Simulation summary

formula	symmetry	functional	result
ordered Cs0.5Rb0.5K0.75Na0.25S	Fmm2, orthorhombic	DFT-r2SCAN	min. optical phonon freq. at Γ (imag. as negative) 39.67 cm-1; average ε∞ 3.303; isotropically averaged refractive index n(λ → ∞) 1.817
Sr2Mg3O5	Immm, orthorhombic	DFT-HSE06	min. optical phonon freq. at Γ (imag. as negative) -102.3 cm-1
ScIr3Al2	P4/mmm, tetragonal	DFT-PBEsol	min. optical phonon freq. at Γ (imag. as negative) 89.60 cm-1; phonon-limited in-plane resistivity ρab at 300 K 6.729 μΩ-cm; phonon contribution to the c-axis resistivity at 300 K 17.89 μΩ-cm; λ 0.193; electron mean free path at 300 K 46.87 nm
In2AlP2As	P3m1	PET-MAD-S 1.6 (machine-learned potential)	min. optical phonon freq. at Γ (imag. as negative) 50.50 cm-1; orientation-averaged phonon thermal conductivity at 300 K 32.65 W m-1 K-1; in-plane (⊥ c) lattice thermal conductivity at 300 K 35.98 W m-1 K-1; c-axis phonon thermal conductivity κph at T = 300 K 25.99 W m-1 K-1; mean κ_lat of the monoisotopic crystal at T = 300 K 32.74 W m-1 K-1